| compound | space group | case | functional | remark | result |
|---|---|---|---|---|---|
| Ti₃Au₂C₂ | P6₃mc | (0001)-oriented surface | r2SCAN | on the second side of (0001), next to Au | barrier to splitting adsorbed H2O in r2SCAN 1.71 eV; barrier to splitting gaseous H2O in r2SCAN 1.46 eV; transition-state energy for splitting H2O in r2SCAN 1.46 eV |
| Ra₂GeO₄ | Pnma | - | r2SCAN | - | density 7.70 g/cm³; energy above competing phases -74 meV/atom; cohesive energy 5.22 eV/atom |
| V₂Mo₄O₁₇ | P-1 | - | r2SCAN | - | density 4.00 g/cm³; energy above competing phases 22 meV/atom; cohesive energy 5.66 eV/atom |
| KDySe₂ | R-3m | As replacing Se (AsSe) | the study of a defect (r2SCAN, against HSE06's band edges, with one trapped carrier's self-interaction removed) | - | defect's formation energy in mid-gap, under the growth that favours it 0.90 eV |